Computed values

According to r2SCAN, Ni₂GaAl₂Si (No. 122) has a mass per unit volume of 5.23 g/cm3, a ΔE vs. competing phases of 44 meV atom⁻¹, a cohesive energy Ec of 4.46 eV/atom and a density of states at the Fermi level of 0.37 per eV per atom.

According to Boltzmann equation in PET-MAD, on a structure that the potential relaxed and DFT didn't, PbPdF4 (I4/mcm) (temperature: 300) has an orientationally averaged κph at room temperature from the BTE with MLIP force constants of 1.87 W m⁻¹ K⁻¹, a MLIP-BTE lattice thermal conductivity κL in the best-conducting direction at room temperature of 2.16 W m⁻¹ K⁻¹, a lowest principal lattice thermal conductivity (LTC) at room temperature from a phonon BTE calculation with a machine learning potential (MLP) of 1.73 W m⁻¹ K⁻¹, a lattice thermal conductivity anisotropy ratio κ_max/κ_min at room temperature (BTE, machine-learned potential) of 1.25, a direction-averaged LTC in the isotopically pure limit at room temperature (MLP-based phonon BTE) of 1.88 W m⁻¹ K⁻¹ and a mean ratio of phonon linewidth to phonon frequency at room temperature from the Boltzmann equation with MLIP force constants of 5.7 %.

At the r2SCAN+rVV10 level, Zr₂SnB (No. 194) shows a maximum directional plasma frequency ωp,max of 4.66 eV and a plasma frequency spread Δωp (max − min) of 2.75 eV.

At the HSE06 level, potassium tetraselenotungstate (K₂WSe₄) (No. 62) shows a calculated lowest direct bandgap of 1.97 eV and a mass per unit volume of 4.14 g/cm3.

At the r2SCAN level, TlSeH (P21/m) shows a mass per unit volume of 6.41 g/cm3, a ΔE vs. competing phases of -3 meV atom⁻¹ and a cohesive energy Ec of 2.57 eV/atom.

At the r2SCAN level, NbMo₂Al (No. 225) shows an average volume per atom of 16 A^3/atom.

At the r2SCAN, of the electrons alone, at long wavelengths level, AgSb₂Se₃Cl (No. 11) shows a birefringence magnitude of 1.264 and a real part of the refractive index of 3.774.

At the optB86b-vdW level, AlSiTe₃ (No. 162) shows a formation enthalpy of -0.3 eV/atom.

At the LDA level, ScAl₂ (No. 141) shows a calculated band gap of 0.0 eV. As measured, ScAl2 (C15 (Cu2Mg type), Fd-3m) has a band gap of 0 eV (a metal, no gap).

At the HSE06 level, Na₃LuTiO₅ (No. 1) shows a calculated lowest direct bandgap of 5.04 eV, a mass per unit volume of 5.17 g/cm3 and a ΔE vs. competing phases of 34 meV atom⁻¹.

According to r2SCAN+rVV10, La₂H₅ (No. 166) has a ΔE vs. competing phases of 23 meV atom⁻¹ and a density of states at the Fermi level of 0.13 per eV per atom.

According to PBE, Li₂ScIn (No. 225) has a magnetic moment per atom of 0.0 μ_B/atom.

At the isotropic Eliashberg theory in PBEsol level, Na₃Ra₅Pt (No. 107) shows a Tc (isotropic Migdal–Eliashberg) of 0.0 K.

At the PBEsol, from the optical spectrum level, RePt₆Cu₂ (No. 164) (wavelength: 633, thickness: 10) shows a plasma frequency of the Drude term of 6.43 eV.

At the the Wannier-Mott model (on r2SCAN's masses and permittivity) level, K2ZnGeSe4 (I-4) shows a Wannier exciton Bohr radius aX of 12.2 Å and an Eb (Wannier-Mott) of 0.115 eV.

According to r2SCAN+rVV10, CrSeI (No. 59) has a DOS effective mass of electrons mde of 2.71 m0, an effective electron mass mn* in the direction of lowest mass of 0.25 m0, an effective electron mass mn* in the direction of largest mass of 15.87 m0, a splitting between the lowest and next conduction bands at the conduction band minimum of 0.07 eV, a m*_DOS,h of 0.68 m0 and a smallest principal effective mass of holes of 0.11 m0.

At the r2SCAN+rVV10 level, K2Na(BF4)3 (P213) shows an average volume per atom of 15 A^3/atom.

According to r2SCAN, InGaS₂ (No. 31) has a formation enthalpy of -0.7 eV/atom.

According to r2SCAN, SrLaCu₂O₆ (No. 225) has a mass per unit volume of 6.67 g/cm3, a ΔE vs. competing phases of 53 meV atom⁻¹, a cohesive energy Ec of 4.97 eV/atom and a density of states at the Fermi level of 0.21 per eV per atom.

According to r2SCAN+U, NiCo₃O₆ (No. 146) has a calculated band gap of 0.0 eV.

According to PBEsol, Hf₂GeAs₃ (No. 115) has a clean-limit coherence length of 614 nm, a λep⟨(ħω)²⟩ of 159 meV², a spread of SC gap Δ(k) over the FS of 59 %, a London magnetic penetration depth of the defect-free crystal of 58 nm and an electron-phonon-coupling-weighted log-average phonon energy of 15.2 meV.

According to r2SCAN, of the electrons alone, at long wavelengths, Ba₃Ga₃SbSi₂O₁₄ (No. 150) has a real part of the refractive index of 1.791 and a birefringence magnitude of 0.018.

According to HSE06, CsInCl₄ (No. 62) has a calculated lowest direct bandgap of 5.24 eV.

According to r2SCAN+rVV10, Ca₅SnSb₂ (No. 140) has a magnetic moment per atom of 0.1 μ_B/atom.

According to HSE06, SbI3 (Cc) has a calculated band gap of 2.1 eV. In experiments on SbI3 (R-3), the band gap is 2.2 eV.

At the r2SCAN+rVV10 level, Na2CaHg (P4mm) shows a minimum directional plasma frequency of 4.22 eV, a maximum directional plasma frequency ωp,max of 4.54 eV, a vF (rms) of 6.63 10⁵ m/s, a resistivity–MFP product of 19.0 10⁻¹⁶ Ω m², a ρ0λ along the optimal transport axis of 19.0 10⁻¹⁶ Ω m² and a ρλ figure of merit along the least favorable axis of 19.0 10⁻¹⁶ Ω m².

According to r2SCAN, K₂LiGaF₆ (No. 225) has an optical dielectric constant of 2.10, a lowest Γ-point optical vibrational wavenumber of 104 cm-1, a maximum zone-center phonon frequency with LO-TO splitting of 542 cm-1 and an average frequency ω_avg of the polar lattice vibrations of 197 cm-1.

According to r2SCAN, Mo₂O₆·H₂O (No. 146) has a magnetic moment per atom of 0.0 μ_B/atom.

According to r2SCAN, Al2Sn4O7 (P-3m1) has a mass per unit volume of 4.30 g/cm3 and a cohesive energy Ec of 5.07 eV/atom.

According to r2SCAN, BaLa₃Bi₄ (No. 221) has a magnetic moment per atom of 0.0 μ_B/atom.

At the PBEsol level, breithauptite (nickel antimonide) (No. 194) shows an intrinsic resistivity at 300 K of 9 micro-ohm cm.

At the r2SCAN level, Sr₃BeO₄ (No. 167) shows an average electron effective mass of 0.48 m0.